Simulation summary

(110)-oriented Al4 Ni1 surface in I4/mmm, 3.9 Å film by HSE06 -> computed band gap 0.0 eV
F6 Hg1 Na3 in R3 by r²SCAN -> lattice constant a 5.731 Å, lattice constant c 15.04 Å
Ba2 Bi1 O6 Sb1 in C2/m by HSE06 -> lattice constant a 10.44 Å, lattice constant b 6.030 Å, lattice constant c 6.078 Å, density 7.458 g/cm³, mean distance to the nearest neighbour 2.173 Å, β of the conventional cell 125.3 °
Ag1 O4 V1 Zn1, (100) film, about 8 Å thick, with Se for the outermost O by r²SCAN -> electron affinity 4.2 eV
RuPt7Al8 in Pm-3m by LAK -> volume 14 Å³/atom
(110)-oriented Mo2 Ru1 Ti2 surface in I4/mmm, 8.7 Å film by HSE12s -> density of states within about 0.2 eV of the Fermi level 0.531 states/eV per atom
Ge1 Pt1 Si1 Ti2 in Pmc2_1 by r²SCAN -> density 8.550 g/cm³, mean distance to the nearest neighbour 2.470 Å, lattice constant a 3.829 Å, lattice constant b 6.308 Å, lattice constant c 6.297 Å, mean distance from Si to its 9 nearest neighbours 2.572 Å
Br1 Cd1 F2 Tl1 in P4mm by EV93 (remark: doubtful) -> mean electron effective mass 1.22 m_e
HfTiSe3Te in P21/m, neutral Se interstitial, 24-atom cell, from the pure elements by HSE06+D3(BJ) (remark: doubtful: it includes the strain energy of another functional's geometry) -> formation energy 0.9 eV
ordered Mg0.5Cd0.5Se in P-4m2 by PET-MAD-S 1.6 (machine-learned potential) -> volume 27 Å³/atom
Ag2 Cl6 Pb1 Sn1 in R3, neutral Ag-on-Cl antisite (site 2 of 2), 30-atom cell by GGA-PBEsol -> computed widest gap near the Fermi level 1.503 eV, computed gap between filled and empty levels 1.503 eV
Ge2 Pd1 Y1 in Cmcm by mBEEF -> density of states within about 0.2 eV of the Fermi level 0.309 states/eV per atom
Cd1 Mg1 Se1 Te1 in R3m by OFR2 -> mean electron effective mass 0.14 m_e
Au2In2SnBi in R3m, (11-20) surface, 9.3 Å film by GGA-PBEsol -> work function 4.3 eV
In1 N3 Sc1 Y1 in Pmmn by SCAN+rVV10 -> mean electron effective mass 0.42 m_e
InGaAl2P2Sb2 in Cm, (010) surface, 6.2 Å film by GGA-PBEsol -> surface energy 0.5 J/m2